Simulation summary

Calculations on the gas-phase dissociative ionization e⁻ + SnMe3(GeH3) → SnMe3⁺ + GeH3 + 2 e⁻ with PBE0-D3(BJ)//ωB97X-D3(BJ) (remark: not checked against measurements) yield a thermochemical threshold energy at 0 K of 9.06 eV.
With B2GP-PLYP-D3(BJ)//ωB97X-D3(BJ), we obtain for the gas-phase electron-impact dissociative ionization e + CF₃OCH₃ → CF₃OCH₂⁺ + H + 2e (parent molecule: methyl trifluoromethyl ether) (remark: this method's mean absolute error is over its lab check's limit) a thermochemical threshold energy at 0 K of 12.29 eV.